Simulation summary

Crystal  Symmetry  Theory  Result
monoclinic AlCeS$_{4}$Tl  P2$_{1}$/m, #11  r2SCAN+rVV10  per-atom electron population of the occupied Tl(6s) states 1.9; band center ε_6s − E$_{VBM}$ of occupied Tl states -3.86 eV; per-atom electron population of the occupied Tl(6p) states 0.8; per-atom electron population of the occupied Ce(5d) states 2.0; per-atom electron population of the occupied Ce(4f) states 1.0; band center ε_4f − E$_{VBM}$ of occupied Ce states -1.16 eV
rhombohedral BKSe$_{2}$  R$\bar{3}$c, #167  r2SCAN+rVV10  cell volume per atom 27 A^3/atom
rhombohedral Fe$_{3}$MnTa$_{2}$  R$\bar{3}$m, #166  r2SCAN  distance between nearest iron atoms 2.41 Å; minimum manganese–iron bond distance d$_{min}$ 2.44 Å; minimum tantalum–manganese bond distance d$_{min}$ 2.83 Å
orthorhombic AlBa$_{2}$S$_{5}$Y  Cmc2$_{1}$, #36  r2SCAN+rVV10  effective hole mass parallel to b 0.95 m_e; hole effective mass along a 2.4 m_e; hole eff. mass (c direction) 2.8 m_e
rhombohedral Ga$_{2}$GeIn  R$\bar{3}$m, #166  r2SCAN  R(450 nm) 86 %; R(550 nm) 83 %; R(633 nm) 79 %; R(650 nm) 79 %
tetragonal Mg$_{7}$NiO$_{8}$  P4/mmm, #123  r2SCAN+U  n-type DOS effective mass 4.8 m_e; conduction band effective density of states N$_{c}$ at 300 K 2.6e+20 cm^-3; energy separation to the next conduction band of the same spin 0.28 eV; effective mass of holes 2.6 m_e; hole density-of-states effective mass 7.8 m_e; VB effective density of states at 300 K 5.5e+20 cm^-3
CsRuP4O12  P21  r2SCAN  site-resolved magnetic moment (Ru) 0.63 Bohr magnetons
C12H8AgN2O4  P21/c  r2SCAN+rVV10  first-order pressure coefficient of the electronic gap -5.1 meV/GPa; calculated band gap volume deformation potential 0.08 eV; calculated a$_{V}$ (lowest direct gap) 0.08 eV; bulk modulus 15.8 GPa
ZrTe2I2  C2/m  r2SCAN+rVV10  per-atom electron population of the occupied Zr(4d) states 2.9; per-atom electron population of the occupied Te(5s) states 1.9; band center ε_5s − E$_{VBM}$ of occupied Te states -10.88 eV; per-atom electron population of the occupied Te(5p) states 4.1; band center ε_5p − E$_{VBM}$ of occupied Te states -2.52 eV; per-atom electron population of the occupied I(5p) states 5.3
Ca3Cu5Ga6  Pmmn  r2SCAN  minimum copper–gallium bond distance d$_{min}$ 2.49 Å; minimum calcium–copper bond distance d$_{min}$ 2.93 Å
tetragonal Co$_{4}$P$_{2}$Sc  P4$_{2}$/mnm, #136  r2SCAN  Sc 3d partial density of states at the Fermi level per eV per Sc atom 0.31; Co 3d partial density of states at the Fermi level per eV per Co atom 0.55; P 3p partial density of states at the Fermi level per eV per P atom 0.17
rhombohedral Na$_{2}$O$_{8}$Sn$_{3}$Sr  R3m, #160  r2SCAN shifted to the HSE06 gap  static refractive index n(0) 1.78; optical permittivity ε$_{opt}$ 3.18; refractive index n (λ = 589 nm) 1.81; birefringence in the long-wavelength limit 0.065; double refraction for 589 nm light 0.070; constringence 33
orthorhombic F$_{3}$InZn  Cmcm, #63  r2SCAN+rVV10  mean Bader effective charge Q$_{B}$ of Zn 1.51 e; mean Bader effective charge Q$_{B}$ of In 0.89 e; mean Bader effective charge Q$_{B}$ of F -0.80 e
Ba3YGa2O8  C2/m  HSE06  calculated band gap E$_{g}$ 2.6 eV
cubic Cu$_{2}$HfSc  Fm$\bar{3}$m, #225  r2SCAN  minimum hafnium–copper bond distance d$_{min}$ 2.79 Å; minimum scandium–copper bond distance d$_{min}$ 2.79 Å
tetragonal CrO$_{6}$V$_{2}$  P4$_{2}$/mnm, #136  r2SCAN+U  formation enthalpy -2.4 eV per atom
tetragonal Mg$_{3}$MnPd$_{12}$  P4/mmm, #123  r2SCAN  Fermi-level density of states 0.91 per eV per atom
rock-salt HoPo  -  r2SCAN+rVV10  volumetric mass density 10.2 g/cm^3
monoclinic Cl$_{6}$FeK$_{2}$Mg  C2/m, #12  r2SCAN+U  net magnetization 0.0 μB per atom
tetragonal Ga$_{4}$Ni$_{3}$Ru  P4/mmm, #123  r2SCAN  cell volume per atom 12 A^3/atom
orthorhombic CHf$_{3}$Si  Cmcm, #63  r2SCAN  shear modulus G 106 GPa; tensile modulus 265 GPa; Poisson's ratio (μ) 0.24; volumetric mass density 11.7 g/cm^3; bulk modulus 171 GPa; universal anisotropy factor A$_{U}$ 0.56
tetragonal Ir$_{3}$LaP  I4mm, #107  r2SCAN  per-atom electron population of the occupied P(3p) states 3.3; occupied P 3p band center relative to the Fermi level -5.51 eV
orthorhombic Au$_{2}$IrLa$_{5}$N  Cmc2$_{1}$, #36  r2SCAN  mean Bader effective charge Q$_{B}$ of La 1.43 e; mean Bader effective charge Q$_{B}$ of Ir -1.91 e; mean Bader effective charge Q$_{B}$ of Au -1.76 e; mean Bader effective charge Q$_{B}$ of N -1.73 e
orthorhombic CaGa$_{2}$In$_{2}$Ir  Pmma, #51  r2SCAN  Fermi-level density of states 0.20 per eV per atom
orthorhombic CsH$_{8}$N$_{3}$  C222$_{1}$, #20  r2SCAN+rVV10  effective mass of electrons along the crystallographic b axis 0.41 m_e; electron effective mass m$_{e}$* along the a direction 0.50 m_e; electron effective mass along c 0.52 m_e
tetragonal Al$_{8}$Au$_{4}$LaSi  I4/mmm, #139  r2SCAN  plasma energy 4.20 eV; √⟨v_F²⟩ 7.37 ×10⁵ m/s; product of electrical resistivity ρ and carrier mean free path λ 22.3 ×10⁻¹⁶ Ω m²; ω$_{p}$,min 3.19 eV; largest intraband plasma frequency 4.62 eV; best-axis ρλ 18.6 ×10⁻¹⁶ Ω m²
tetragonal MgY$_{3}$Zn$_{2}$  P4/mmm, #123  r2SCAN  net magnetization 0.0 μB per atom
V2InC  P63/mmc  r2SCAN  per-atom electron population of the occupied C(2p) states 3.3; occupied C 2p band center relative to the Fermi level -4.60 eV
Li7PaO6  P1  r2SCAN shifted to the HSE06 gap  E$_{onset}$ (direct absorption, α = 1/μm) 5.72 eV; calculated absorption edge offset above E$_{g}$ 0.19 eV; E$_{onset}$ (direct absorption, α = 10/μm) 6.46 eV; direct absorption coefficient at 589 nm 0.00 per μm; theoretical maximum power conversion efficiency of a 0.5 μm thick solar cell from direct absorption 0.0 %
LuOCl  R-3m  r2SCAN+rVV10  E$_{hull}$ 0.0 meV atom⁻¹; atomisation energy per atom 6.37 eV per atom; volumetric mass density 6.92 g/cm^3
tetragonal BaMgPRu  P4/nmm, #129  r2SCAN+rVV10  Fermi-level density of states 0.40 per eV per atom
Ba3Zn2In4  C2/m  r2SCAN  shear modulus G 23.2 GPa; tensile modulus 56.1 GPa; Poisson's ratio (μ) 0.21; volumetric mass density 5.90 g/cm^3; bulk modulus 31.3 GPa; universal anisotropy factor A$_{U}$ 0.43